DFT results

- Si, substitutional Co impurity (CoSi): HSE06 (remark: this method missed its lab check) highest stable defect charge state 1 e, q_min (lowest stable charge state) -1 e
- Sr-doped tetragonal (P42/nmc) HfO2 with Sr on 3.12% of cation sites and compensating vacancies on 1.56% of O sites, clamped to the polar phase's (001) plane at -2% biaxial strain, in its own lowest orientation, one quasi-random Hf31SrO63 cell: r²SCAN (remark: the same calculation in r2SCAN+rVV10 missed its lab check; the tetragonal cell is distorted, and is tetragonal only on average) film energy relative to the polar orthorhombic phase (Pca2_1) film 48.6 meV per formula unit
- beta-Si3N4 [P63/m], C on N's site, 2c (on the threefold axis) N site, charge -1, no free-carrier scattering, 1e20 defects/cm³: PBEsol (partly with r2SCAN force constants) + T-matrix and Boltzmann transport (remark: the same calculation in r2SCAN missed its lab check on dopants that give free carriers; the change in the bonds probably reaches beyond the atoms calculated; this method makes the pure crystal's conductivity far too high) mode-averaged phonon scattering rate at 2 THz due solely to defect-induced mass disorder 0.00077 ns⁻¹, mode-averaged phonon scattering rate at 3 THz due solely to defect-induced mass disorder 0.0047 ns⁻¹, mode-averaged phonon scattering rate at 4 THz due solely to defect-induced mass disorder 0.0097 ns⁻¹, mode-averaged phonon scattering rate at 6 THz due solely to defect-induced mass disorder 0.071 ns⁻¹, mode-averaged phonon scattering rate at 8 THz due solely to defect-induced mass disorder 0.39 ns⁻¹, mode-averaged phonon scattering rate at 12 THz due solely to defect-induced mass disorder 3.9 ns⁻¹
- GaAs(110) + 8.9 Cl/nm² (adsorbed on the bare surface), 1.35 nm² cell: r2SCAN+rVV10 (remark: a rebuilt layer, which a real surface needn't reach) mean q_Bader(As) before modification, lifted surface As bonded to 1 added Cl atoms -0.63 e, mean net Bader charge after modification, lifted surface As atoms bonded to 1 added Cl atoms 0.52 e